DFT results

Within DFT (LDA), Pd4PtNiMg6 (I4/mmm, #139) (-1.6% uniaxial strain along [001]) is found to have a density of states within about 0.4 eV of the Fermi energy of 0.329 states/eV per atom.
Ga5N2As2Sb (R3m, #160) (+2% biaxial strain in the (0001) plane) was studied in BEEF-vdW, where its V/N equals 20.9 Å³ per atom.